Simulation summary

Formula  Symmetry  Case  Method  Remark  Electron affinity [eV]  observed
Li2O (lithium oxide)  Pnma, orthorhombic  (010) face, t_film = 4.6 Å  DFT (r2SCAN)  -  1.09  -
(110)-oriented rutile titanium dioxide surface  P42/mnm, tetragonal  t_film = 13.0 Å  DFT (LDA)  -  5.66  TiO2 (rutile, P42/mnm): electron affinity 4 eV
H3OBr  R3m, rhombohedral  nanosheet, 2-layer slab  HSE06+D3  doubtful  2.73  -
Cs2NH5  Cm  (010) surface, 10.9 Å film  DFT (r2SCAN)  -  0.41  -
Ag2PdF4 (silver palladium fluoride)  -  slab cut parallel to the (010) plane, slab thickness of about 9 Å, surface indexed in the ordered cell  DFT (LDA)  -  5.22  -
In3Ga3STe5  Cm, monoclinic  nanosheet, 2-layer slab  r²SCAN+D3(BJ)  doubtful  3.95  -
CsScMnBr6 (cesium scandium manganese bromide)  P312, trigonal  (11-20) face, t_film = 6.8 Å  DFT-PBEsol  -  3.88  -
MgHgSe2  Pna21  (100) surface, 3.7 Å film  DFT-PBEsol  -  3.88  -
(11-20)-oriented KNaPH surface  P3m1, trigonal  t_film = 14.9 Å  TM  -  1.92  -
Bi2Ti2O7 (bismuth pyrotitanate)  C2/m, monoclinic  (110) face, t_film = 11.2 Å  hybrid DFT (HSE06)  -  3.41  -
Hg3S2Se  Cc  (010) surface, 12.7 Å film  r²SCAN+D3(BJ)-ATM  -  4.99  -
LiCdInSe3 (lithium cadmium indium selenide)  Cm, monoclinic  (010) face, t_film = 8.4 Å  hybrid DFT (HSE06)  -  3.81  -
MgCdHgS3  Imm2  (010) surface, 6.2 Å film  DFT-PBEsol  -  4.16  -
HgSe (mercury selenide)  -  neutral selenium vacancy in a sheet, supercell size: 32 atoms  r²SCAN+rVV10  doubtful  4.22  -
CdAs2 (cadmium diarsenide)  P21/c, monoclinic  (001) face, t_film = 4.1 Å  hybrid DFT (HSE06)  -  4.38  -
Mg2ZnO3 (magnesium zinc oxide)  P4/nmm, tetragonal  (001) face, t_film = 12.7 Å  DFT (r2SCAN)  -  2.98  -